With PET-MAD-S 1.6 (machine-learned potential), we obtain for CuAlNF [P3m1] an E_form of -1.5 eV per atom.